Simulation summary

| crystal | method | remark | result |
|---|---|---|---|
| GeSb2Te4(0001)/Sb2Te3(0001) stack | r²SCAN+rVV10 with HSE06 band edges | - | valence-band offset (GeSb2Te4 minus Sb2Te3) 0.128 eV; conduction-band offset (GeSb2Te4 minus Sb2Te3) 0.143 eV |
| WB(001) grown on cubic La2O3(110) | r²SCAN+rVV10 | this method failed a lab check: work of separation | work of separation 1.23 J m⁻² |
| ThOTe(001) grown on RbF(100) | r²SCAN+rVV10 | - | work of separation 0.205 J m⁻²; shortest film–substrate distance 3.60 Å; interface dipole (ID) 0.446 eV |
| Mg(10-10) grown on MgO(100) | r²SCAN+rVV10 | - | shortest film–substrate distance 2.20 Å; interface dipole (ID) 1.61 eV |
| P6/mmm TiB2(10-12) on I-4 Cu2ZnGeTe4(001) | r²SCAN+rVV10 with HSE06 band edges | this method failed a lab check: a barrier's change between two metals on one substrate | Schottky barrier height for electrons 0.121 eV; Schottky barrier height for holes 0.269 eV |
| F-43m AlSb(110) on Aea2 Si2CN4(100) | r²SCAN+rVV10 | - | work of separation 0.969 J m⁻²; shortest film–substrate distance 1.85 Å; interface dipole (ID) -1.02 eV |
| PdCoO2(0001) grown on In4Sn3O12(001) | r²SCAN+rVV10 | - | shortest film–substrate distance 2.00 Å; interface dipole (ID) -0.615 eV |
| Fm-3m Au(111) on R-3 CaMgC2O6(21-34) | r²SCAN+rVV10 | this method failed a lab check: work of separation | work of separation 0.528 J m⁻² |